With r2SCAN+rVV10, we obtain for Cs2PbThS4 (space group P2/m) an elastic tensor component C44 of 23.5 GPa, an elastic tensor component C55 of 21.8 GPa, an elastic tensor component C66 of 24.1 GPa, an elastic tensor component C15 of -8.4 GPa, an elastic tensor component C25 of 10.1 GPa and an elastic tensor component C35 of -0.6 GPa.
With r2SCAN meta-GGA, we obtain for CaMg10Ag2 (space group Fmmm) an elastic tensor component C11 of 82.5 GPa, an elastic tensor component C12 of 23.1 GPa, an elastic tensor component C13 of 24.9 GPa, an elastic tensor component C22 of 65.0 GPa, an elastic tensor component C23 of 38.8 GPa and an elastic tensor component C33 of 67.9 GPa.
With r2SCAN+U, we obtain for CaV4O10 (space group #25) an elastic tensor component C44 of 21.0 GPa, an elastic tensor component C55 of 31.8 GPa and an elastic tensor component C66 of 63.7 GPa.
With r2SCAN meta-GGA, we obtain for YCo3P2 (space group #59) an elastic tensor component C44 of 101 GPa, an elastic tensor component C55 of 115 GPa and an elastic tensor component C66 of 128 GPa.